Computed values

## amorphous In-Zn oxide (In:Zn = 1:2), Zn atom (with a share of the trapped electrons; neighbours O at 1.95, 1.96 and 2.07 Å; nearest metal In at 2.58 Å; 3.04 Å from the defect) at interstitial H (charge -1; as a hydroxyl; nearest metals Zn at 2.3 Å, Zn at 2.4 Å, Zn at 2.5 Å, In at 2.8 Å and Zn at 3.0 Å)
LAK ΔSCF on r2SCAN geometries results
remark: not checked against measurements; a learned potential made the glass; metals trap two of the electrons, and in HSE06 such forms are almost never as stable as charge +1; without the cell's charged background, about 0.2 eV higher per unit of positive charge
Zn 2p core-level binding energy shift relative to the Zn average in the defect-free film: -0.10 eV